Computed values

When the (110) surface of Mg5La4Y [P4/mmm] (11.0 Å film) is calculated with PET-OMat-S (machine-learned potential), the surface energy is 0.7 J m⁻².
When the (110) surface plane of Cs₂SiH₆ [Fm3̄m] (5.9-Å-thick slab) is calculated with DFT-PBEsol, the surface energy is 0.2 J m⁻².
When the (112̄0) surface plane of CsCdTlCl₆ [P312] (6.8-Å-thick slab) is calculated with DFT-PBEsol, the surface energy is 0.1 J m⁻².
We ran DFT-PBEsol on the (010) surface plane of WAs₂ [C2/m] (8.2-Å-thick slab) and found that its surface energy is 1.6 J m⁻².
We ran r²SCAN+SOC on the (110) surface of Ga3PAs2 [C2221] (15.9 Å film) (remark: doubtful: it includes the strain energy of another functional's geometry) and found that its surface energy is 1.2 J m⁻².
When the (010) surface plane of InAlPAs [Cm] (10.2-Å-thick slab) is calculated with DFT-r2SCAN, the surface energy is 0.8 J m⁻².
We ran r²SCAN+SOC on the (001) surface of Sc3Hf2N4 [C2/m] (20.2 Å film) (remark: doubtful: it includes the strain energy of another functional's geometry) and found that its surface energy is 2.1 J m⁻².
We ran DFT-PBEsol on the (100) surface plane of RbAu₂PSe₄ [I222] (12.8-Å-thick slab) and found that its surface energy is 0.2 J m⁻².